Calculated properties

## bare Pd(111) surface, surface Pd atom (bonded to 9 Pd, and to O of the adsorbate; 0.1 Å above the adsorbate-free surface's top heavy atom) beside intact adsorbed EtOH, coverage 0.95 per nm²
r2SCAN+rVV10 results
lower end of the Pd–Pd bond-length range: 2.76 Å
longest Pd–Pd bond: 2.79 Å
d(Pd–O_ads): 2.30 Å